DFT results

| Crystal | Space group | Theory | Result |
|---|---|---|---|
| CrPSe<sub>3</sub> | P-1 | r²SCAN+rVV10 | mean Bader basin volume (Cr) 10.8 Å³; mean Bader basin volume (P) 16.3 Å³; mean Bader basin volume (Se) 27.9 Å³ |
| HfTi6Sn4 | R-3m | r2SCAN | mean Bader basin volume (Hf) 18.0 Å³; mean Bader basin volume (Ti) 13.4 Å³; mean Bader basin volume (Sn) 28.8 Å³ |
| Al3Ge | Pm-3m | r2SCAN | mean Bader basin volume (Al) 14.5 Å³; mean Bader basin volume (Ge) 22.6 Å³ |
| Ag<sub>4</sub>ZrSe<sub>4</sub> | I-42m | r²SCAN+rVV10 | mean Bader basin volume (Ag) 23.4 Å³; mean Bader basin volume (Zr) 14.8 Å³; mean Bader basin volume (Se) 30.4 Å³ |
| Sb<sub>3</sub>Te | R-3m | r²SCAN+rVV10 | mean Bader basin volume (Sb) 28.9 Å³; mean Bader basin volume (Te) 32.7 Å³ |
| Sr<sub>2</sub>Ag<sub>4</sub>In<sub>3</sub>Al | P-4m2 | r2SCAN | mean Bader basin volume (Sr) 20.8 Å³; mean Bader basin volume (Ag) 26.7 Å³; mean Bader basin volume (In) 26.1 Å³; mean Bader basin volume (Al) 18.4 Å³ |
| Cs<sub>2</sub>TcI<sub>2</sub>Br<sub>4</sub> | I4/mmm | r²SCAN+rVV10 | mean Bader basin volume (Cs) 37.3 Å³; mean Bader basin volume (Tc) 14.5 Å³; mean Bader basin volume (I) 44.6 Å³; mean Bader basin volume (Br) 36.4 Å³ |
| AsSe<sub>2</sub> | P2<sub>1</sub> | r²SCAN+rVV10 | mean Bader basin volume (As) 20.6 Å³; mean Bader basin volume (Se) 28.1 Å³ |
| Na4MgTeO6 | C2 | r2SCAN | mean Bader basin volume (Na) 7.8 Å³; mean Bader basin volume (Mg) 4.8 Å³; mean Bader basin volume (Te) 8.8 Å³; mean Bader basin volume (O) 15.4 Å³ |
| Sm<sub>3</sub>Pt<sub>7</sub>Sb<sub>4</sub> | C2/m | r2SCAN | mean Bader basin volume (Sm) 17.7 Å³; mean Bader basin volume (Pt) 21.8 Å³; mean Bader basin volume (Sb) 20.7 Å³ |
| CaCuAs<sub>2</sub> | Cmcm | r2SCAN | mean Bader basin volume (Ca) 14.2 Å³; mean Bader basin volume (Cu) 14.4 Å³; mean Bader basin volume (As) 25.4 Å³ |
| Ca<sub>6</sub>RhAu<sub>2</sub> | P-62m | r2SCAN | mean Bader basin volume (Ca) 16.5 Å³; mean Bader basin volume (Rh) 50.1 Å³; mean Bader basin volume (Au) 47.7 Å³ |
| NaCa2ReN4 | Pmn21 | r2SCAN | mean Bader basin volume (Na) 9.3 Å³; mean Bader basin volume (Ca) 13.5 Å³; mean Bader basin volume (Re) 13.3 Å³; mean Bader basin volume (N) 20.2 Å³ |
| NaTl | P6<sub>3</sub>/mmc | r2SCAN | mean Bader basin volume (Na) 12.2 Å³; mean Bader basin volume (Tl) 47.1 Å³ |
| Ba<sub>4</sub>SrCa<sub>15</sub> | P4/mmm | r2SCAN | mean Bader basin volume (Ba) 42.7 Å³; mean Bader basin volume (Sr) 32.1 Å³; mean Bader basin volume (Ca) 50.6 Å³ |
| C<sub>13</sub>H<sub>18</sub>BrNO<sub>2</sub> | P2<sub>1</sub> | r²SCAN+rVV10 | mean Bader basin volume (C) 9.0 Å³; mean Bader basin volume (H) 5.7 Å³; mean Bader basin volume (O) 17.7 Å³; mean Bader basin volume (N) 10.5 Å³; mean Bader basin volume (Br) 41.5 Å³ |